Calculated properties

* copper (Cu) in No. 225, cleavage along a (111) plane doped with Ag at Cu sites, silver sheet concentration 9.04/nm², equivalent to 1 in every 2 primitive planar cells, neutral supercell, split at an interlayer distance of 2.06 Å: RPBE on rescaled r2SCAN geometries (remark: not checked against measurements) rigid ΔW_sep per Ag atom (doped minus pure crystal) -0.34 eV, peak cohesive stress in unrelaxed cleavage, approximated by the stress at r2SCAN's peak-stress opening 14.0 GPa, relative change in maximum cleavage stress with respect to the pristine crystal, estimated at the separation where the r²SCAN traction peaks -19.1 %